First-principles data

formula  system  functional  remark  result
AlRu  (110)-oriented slab, thickness ~12 Å, Ti replacing the outermost Al atoms  GGA-PBE  -  density of states within about 0.2 eV of the Fermi level 0.622 states/eV per atom
AuPd  (11-20)-oriented slab, with a thickness of about 8 Å  GGA-PBE  -  density of states within about 0.2 eV of the Fermi level 0.906 states/eV per atom
FeCo2  (0001) film, about 12 Å thick ({111} on the underlying cubic axes), with Pt for the outermost Co  RPBE  -  density of states within about 0.2 eV of the Fermi level 0.768 states/eV per atom; spin polarisation near the Fermi level -55.26 %; largest spin moment on one atom 2.734 μB
TiFeSb  (110) film, about 8 Å thick, with Mn for the outermost Ti  GGA-PBEsol  doubtful  density of states within about 0.2 eV of the Fermi level 0.840 states/eV per atom; spin polarisation near the Fermi level -1.57 %; largest spin moment on one atom 3.115 μB